tetragonal Li2TlAsS4 [I-42m, No. 121], under biaxial strain of +0.5% in the (100) plane by DFT-PBEsol -> median energy of the optical transitions 4.900 eV, energy relative to the unstrained cell 0.096 meV/atom, mean in-plane stress, positive in tension 0.217 GPa
Cd2ZnSe2Te [P3m1] by HSE06+BSE -> median energy of the optical transitions 4.244 eV
Y6WO12 [R-3] by MN15-L -> median energy of the optical transitions 9.267 eV
orthorhombic ordered Mg0.5Cd0.5Se [Amm2, No. 38], (100)-plane biaxial strain: +1%, cell clamped out of plane by SOGGA -> median energy of the optical transitions 5.276 eV, energy relative to the unstrained cell 0.552 meV/atom, mean in-plane stress, positive in tension 0.472 GPa
trigonal Cd3Zn3Se5Te [P3m1, No. 156] by DFT-PBEsol -> median energy of the optical transitions 4.593 eV
Bi2O2S [Pnnm] by DFT-PBEsol -> median energy of the optical transitions 4.032 eV
CsCl-type SrTe [Pm-3m], at 1 GPa by HSE06+BSE -> median energy of the optical transitions 4.324 eV
monoclinic mercury(II) cyanamide [P21/c, No. 14], (001)-plane biaxial strain: -1.5%, cell clamped out of plane by rev-vdW-DF2 -> median energy of the optical transitions 5.835 eV, energy relative to the unstrained cell 3.107 meV/atom, mean in-plane stress, positive in tension -1.963 GPa
orthorhombic InWN3 [Pmc21, No. 26], constrained to the YWN3 lattice by SG4 -> median energy of the optical transitions 3.616 eV
Cd2Zn3S4Te [R3m], on the lattice of Mg2Zn3S4Te by DFT-r2SCAN -> median energy of the optical transitions 5.822 eV
tetragonal Sr2Sc2O5 [P4/mmm, No. 123] by MS2 -> median energy of the optical transitions 8.020 eV
Na2LiCu3C6 [R32], on the lattice of Na2LiAu3C6 by DFT-r2SCAN -> median energy of the optical transitions 4.927 eV
CsICl6 [R-3], -4.5% biaxial strain in the (0001) plane by WC -> median energy of the optical transitions 4.745 eV
cubic tetrachlorosilane [I-43m, No. 217] by r2SCAN+D3(BJ) -> median energy of the optical transitions 11.09 eV
tetragonal K2LiScBr6 [P4/mbm, No. 127] by M06 -> median energy of the optical transitions 10.15 eV
orthorhombic barium chromate [Pnma, No. 62] by SG4 -> median energy of the optical transitions 6.194 eV
SiGe [P-4m2] by AM05 -> median energy of the optical transitions 3.506 eV
rhombohedral HfOI2 [R3m, No. 160] by TASK -> median energy of the optical transitions 6.511 eV
tetragonal calcium hydride fluoride [P4/nmm, No. 129] by SCAN+rVV10 -> median energy of the optical transitions 9.567 eV, energy relative to the F-43m order -7.470 meV/atom
Ruddlesden–Popper K3Cd2F7 by DFT-r2SCAN -> median energy of the optical transitions 14.56 eV
Ga7N3Sb2As2 [P1] by LAK -> median energy of the optical transitions 4.194 eV
SbAs3Se2Te4 [Pm] by Hartree-Fock -> median energy of the optical transitions 6.447 eV
trigonal Li3LaAs2 [P-3m1, No. 164] by DFT-r2SCAN -> median energy of the optical transitions 3.565 eV
tetragonal Ca3Ga2O6 [I4/mmm, No. 139], uniaxially strained by +2% along [100], zero transverse strain by DFT-PBEsol -> median energy of the optical transitions 7.978 eV, energy relative to the unstrained cell 2.430 meV/atom, uniaxial stress, positive in tension 3.558 GPa